GaB2N2Sb in Cm, on the lattice of AlB2N2Sb / DFT-r2SCAN (remark: doubtful) / density of states within about 0.2 eV of the Fermi energy 0.131 states/eV per atom
orthorhombic HfWSi2 in Pmc2_1, No. 26 / DFT-r2SCAN / V/N 15 Å3/atom
MoWTe4, 2D slab, +1.6% in-plane biaxial strain / DFT-PBEsol / average nearest-neighbor distance 2.716 Å / thickness between the outermost atoms 3.570 Å / shortest center-to-vertex distance in the Te coordination polyhedron 2.715 Å / d_max from Te to its first coordination shell 2.720 Å
Ge4SSe2Te in Pm, +2.25% shear strain between [100] and [010] / HSE06@PBE / theoretical bandgap energy 1.1 eV